Crystal, Symmetry, Case, Theory, Remark, Result
cyclo[C(CH3)CH2CH2CHCH] adsorbed on Sc/Si-terminated ScSi(010) (axes c < a < b), -, -, rev-vdW-DF2, this method missed its lab check; the program warned about an electronic state, ΔE_form (ref. CH4(g) and H2(g)) 4.54 eV
monoclinic HfO2, -, "N_O-V_O associate, ground-state structure at each charge state q", HSE06, the supercell may bias an open shell's anisotropy; not checked against measurements, "formation energy sensitivity to equibiaxial tensile strain in the (001) plane for the defect with charge 0, ∂E_form/∂ε 5 meV/%; formation energy change per unit tensile strain under [100] uniaxial stress, defect charge 0 -6 meV/%"
2H-WSe2, P6_3/mmc, "N_Se-H_i associate, 2H polytype, at the measured lattice, charge 0, C3v symmetry, local vibrational mode: the 2nd highest of 5, a bend or wag of H across its bond to N, 2-fold degenerate", HSE06, -, harmonic frequency 927 1/cm
amorphous oxide with a metal composition of In:Ga:Zn = 4:2:3, -, "Ga atom (neighbours O at 1.84, 1.86 and 1.89 Å; H at 1.52 Å; nearest metal In at 3.05 Å; 1.52 Å from the defect) at an O vacancy holding one H (charge -1; as H on metal; the missing O was bonded to 2 In and 2 Ga; nearest metals In at 1.5 Å, Zn at 1.7 Å, In at 2.3 Å, Ga at 2.8 Å and Ga at 3.7 Å)", r2SCAN, "such values missed their lab check; a learned potential made the glass; metals trap two of the electrons, and in HSE06 such forms are almost never as stable as charge +1", ⁷¹Ga quadrupole coupling constant (C_Q) -25.9 MHz; EFG asymmetry parameter η 0.36